Simulation summary

Interstitial B next to a vacancy of Au in Au [Fm-3m] was studied in r²SCAN (remark: not checked against measurements), where its formation energy relative to the most stable B site equals 0.33 eV.

The $\mathrm{B_{Si}}$ defect in Si$_2$V [P6$_2$22] was studied in GGA-PBEsol (remark: not checked against measurements), where its formation energy relative to the most stable B site in the extreme Si-rich limit, where a native defect has zero formation energy equals 1.19 eV.